Ba2GeNi2 in R-3m, no. 166; r2SCAN+rVV10; minimum Ni–Ge interatomic distance: 2.42 Å; minimum Ba–Ni interatomic distance: 3.01 Å
Li8N2Se in I4_1md, no. 109; GW (G0W0@r2SCAN); calculated energy gap: 3.60 eV
CsCl-type CuZr; r2SCAN meta-GGA; electron occupation of the 4d subshell per zirconium atom: 3.2; normalized first moment of the occupied Zr 4d projected density of states about E_F: -1.99 eV; electron occupation of the 3d subshell per copper atom: 9.6; normalized first moment of the occupied Cu 3d projected density of states about E_F: -3.34 eV
Se6Sn4Sr in P1, no. 1; r2SCAN+rVV10 shifted to the HSE06 gap; refractive index at 589 nm for light polarized at 19° to b: 3.58; refractive index at 589 nm in a direction 7° from the a axis: 3.82; index of refraction at 589 nm almost perpendicular to the ab-plane: 4.58
La2N3Si in Cmce, no. 64; r2SCAN meta-GGA; La-5d N(E_F) per eV per La atom: 0.64; La-4f N(E_F) per eV per La atom: 0.14; Si-3p N(E_F) per eV per Si atom: 0.031; N-2p N(E_F) per eV per N atom: 0.063
RhTiF6 in P-1; r2SCAN+U; electron effective mass along a direction 17° from [001]: 1.0 m₀; electron effective mass in a direction tilted 17 degrees from the a axis: 1.3 m₀
Cs2CuRb3Sb2 in R-3m, no. 166; r2SCAN+rVV10; valence-band separation E_v1 − E_v2: 0.00 eV
CeK4S8Tb3 in R-3m, no. 166; r2SCAN+rVV10; conduction-band effective mass: 0.66 m₀
CsXeF7 in P213; HSE06 hybrid DFT; calculated energy gap: 4.88 eV
BaAu2Zn6 in P4/mmm; r2SCAN meta-GGA; hyperbolic window width: 0.00 eV; average imaginary part of the interband relative permittivity (800–2500 nm): 40
S5Th2 in Pbcn, no. 60; r2SCAN meta-GGA; band gap pressure coefficient: -21.1 meV/GPa; calculated dE_g/d ln V: 2.15 eV; calculated derivative of the smallest direct gap with respect to ln V: 2.06 eV; bulk modulus of elasticity: 102 GPa
LaNiIO6 in P312; r2SCAN meta-GGA; E_hull: 0.0 meV/atom; cohesive energy per atom: 4.59 eV/atom; D_calc: 5.77 g/cc; formation energy with SOC: -1.593 eV/atom
stillwellite-type BLaO5Si in P3_1, no. 144; r2SCAN meta-GGA; G: 68.3 GPa; Young's modulus: 178 GPa; Poisson ratio: 0.30; D_calc: 4.64 g/cc; bulk modulus of elasticity: 145 GPa; universal anisotropic index: 0.14
CrV16O41 in Pmm2; r2SCAN+U+rVV10; volume per atom: 12.2 A^3/atom
GaMg3Y3Zn2 in P-62m, no. 189; r2SCAN meta-GGA; interband contribution to ε_2 at 0.5 eV: 60; interband contribution to ε_2 at 0.75 eV: 32; interband contribution to ε_2 at 1 eV: 31; interband contribution to ε_2 at 1.25 eV: 34; interband contribution to ε_2 at 1.5 eV: 28; interband contribution to ε_2 at 2 eV: 22
Fe8GaMgTi2 in R3m, no. 160; r2SCAN meta-GGA; V_zz(Mg): 0.02 ×10²¹ V/m²; V_zz(Ga): -0.33 ×10²¹ V/m²; electric field gradient asymmetry η at the gallium nucleus: 0.00; magnitude of the Ga quadrupole coupling constant: 1.36 MHz; highest zero-field quadrupole resonance frequency of the Ga nuclei: 0.681 MHz